Calculated properties

orthorhombic BN (space group Fmm2) was studied in r²SCAN (remark: doubtful: it includes the strain energy of another functional's geometry), where its ΔE relative to P63/mmc equals -0.32 meV/atom.

Within AIREBO (force field), rhombohedral C (space group R3̄m) (R3̄m configuration 1 prior to optimization) (remark: doubtful: it includes the strain energy of another functional's geometry) is found to have a ΔE relative to P63/mmc of 0.24 meV/atom.